First-principles data

## ordered Sc0.25Al0.75N (Cm, No. 8)
r2SCAN results
remark: doubtful
effective mass of electrons: 0.35 m₀

## PbSrHfTiO6 (F-43m, No. 216)
r2SCAN results
remark: doubtful
directional harmonic mean hole mass ⟨1/m_h*⟩⁻¹: 1.457 m₀

## TiMoAl4 (Amm2, No. 38)
LDA results
remark: doubtful: it includes the strain energy of another functional's geometry
enthalpy of formation: -0.30 eV/atom

## ScYAl2O6 (Fm-3m, No. 225)
PBEsol results
density: 4.865 g/cc
average nearest-neighbor distance: 1.974 Å
lattice constant a: 7.291 Å
average distance from the Sc site to its 12 nearest neighbors: 2.578 Å

## WP (I41md)
PBE results
bulk modulus: 242 GPa

## NbAl2 (Fm-3m, No. 225)
PBE results
density: 4.002 g/cc
average nearest-neighbor distance: 2.705 Å
lattice constant a: 6.247 Å
average distance from the Nb site to its 8 nearest neighbors: 2.705 Å

## BaSrHf2O6 (Fm-3m, No. 225)
PET-OMat-S (machine-learned potential) results
average volume per atom: 14.5 Å^3/atom

## TiSn3O8 (C222, No. 21)
SevenNet-l3i5 (machine-learned potential) results
enthalpy of formation: -1.92 eV/atom